Calculated properties

| Compound | System | Method | Remark | Reaction energy with the separated reactants as the zero of energy, to the product [eV] | Best-site reaction energy, separated reactants to product (best of the sites found) [eV] |
|---|---|---|---|---|---|
| Ru(0001)-(2×2)-O surface (0.25 ML, hcp sites) | reaction MoO2Cl2 → MoO2Cl* + Cl* (dissociative adsorption), 1.01 nm² cell | rev-vdW-DF2//r2SCAN+rVV10 | not checked against measurements | -2.00 | -2.25 |